LDA (VWN) run on NbZrSi2 (space group Pmmm), at 2.5 GPa finished: mean density of states in a window of roughly ±0.2 eV centred on E_F = 0.568 states/eV per atom
DFT-LDA run on GeSiCSn (space group Pmm2) finished: mean density of states in a window of roughly ±0.2 eV centred on E_F = 0.274 states/eV per atom, mean carrier speed at the Fermi energy = 8.230 10⁵ m/s
r2SCAN meta-GGA run on α-Sn (space group Fd-3m) finished: mean density of states in a window of roughly ±0.2 eV centred on E_F = 0.029 states/eV per atom, shear modulus (VRH average) = 25.14 GPa, Young's modulus (Voigt–Reuss–Hill average) = 63.25 GPa, stiffness matrix element C11 = 67.37 GPa, stiffness matrix element C12 = 31.63 GPa, stiffness matrix element C44 = 31.60 GPa; vs expt.: C11 = 69 GPa (cubic, single crystal), C12 = 29.3 GPa (gray tin, 300 K), C44 = 36.2 GPa (semiconducting form); Sn (I41/amd): shear modulus = 18 GPa (cast), Young's modulus = 44.3 GPa (298 K, commercially pure)
r2SCAN meta-GGA run on Cu4PtPdCo2 (space group P4mm) finished: mean density of states in a window of roughly ±0.2 eV centred on E_F = 0.587 states/eV per atom, spin polarisation near the Fermi level = -45.15 %, highest spin moment of any atom = 2.030 μB